{"compound": "Ti2Sb", "space_group": "P63/mmc", "method": "GGA-PBEsol", "magnetic moment [μB per atom]": 0.0}
{"compound": "CeU2O7", "space_group": "Imm2", "method": "r2SCAN+U", "heat of formation [eV per atom]": -3.4}